Simulation summary

formula; system; method; remark; shortest central atom–ligand distance d(Cr–O) [Å]; center-to-ligand d_max(Cr–O) [Å]; smallest ∠(O–Cr–O) [deg]; maximum bond angle θ(O-Cr-O) [deg]
gaseous CrO2(OEt)2⁺; doublet, cation of: diethoxodioxochromium; ωB97X-D3(BJ); the ion is at best metastable; 1.537; 1.916; 105; 115